DFT results

Compound & Space group & Case & Functional & Remark & Result \\
\hline
Si2CN4 & Aea2 & As on C's site & DD-RSH-CAM & a lower state may be missing; this method missed its lab check on levels & ZPL (e⁻ capture at q = 0) 4.58 eV; E_rel (e⁻ capture at q = 0) 0.79 eV; mean phonon energy of the q → q − 1 electron-capture transition with q = 0 100 meV; S (Huang–Rhys, lower bound) for e⁻ capture at q = 0 7.9; classical barrier height Eb for radiationless electron capture at defect charge 0 4.57 eV; vertical emission energy for radiative electron capture by the 0 state 3.79 eV \\
alpha-gallium nitride & - & Bi-for-Ga substitution (Bi_Ga) & hybrid DFT (HSE06) & - & ZPL (e⁻ capture at q = +2) 1.83 eV; E_rel (e⁻ capture at q = +2) 0.65 eV; mean phonon energy of the q → q − 1 electron-capture transition with q = +2 79 meV; S (Huang–Rhys, lower bound) for e⁻ capture at q = +2 8.2; classical barrier height Eb for radiationless electron capture at defect charge +2 0.54 eV; vertical emission energy for radiative electron capture by the +2 state 1.18 eV \\
triclinic HZO & P-1 & Na-for-Zr substitution (Na_Zr), atomically ordered alloy & r2SCAN with HSE06 band edges + a polaron self-interaction correction & an unsure finite-size correction; a charge may not be stable & ZPL (e⁻ capture at q = -2) 3.79 eV; E_rel (e⁻ capture at q = -2) 1.34 eV; mean phonon energy of the q → q − 1 electron-capture transition with q = -2 59 meV; S (Huang–Rhys, lower bound) for e⁻ capture at q = -2 22.8; classical barrier height Eb for radiationless electron capture at defect charge -2 1.13 eV; photoluminescence linewidth at room temperature for recombination of a conduction-band electron with the defect in charge state -2 0.73 eV \\
β-gallium oxide & - & interstitial Ni atom (Ni_i) & r2SCAN with HSE06 band edges & a lower state may be missing & zero-phonon transition energy for hole capture by the q = +1 defect 2.49 eV; relaxation energy for hole capture in charge state +1 1.57 eV; emission bandwidth at room temperature for hole capture by a center of charge +1 0.73 eV \\